{"compound": "BeSnS2", "space_group": "No. 187", "method": "PW91", "m_e* [m₀]": 0.99}
{"compound": "ordered Sn0.25Si0.75O2", "space_group": "No. 5", "method": "PBE", "m_e* [m₀]": 0.83}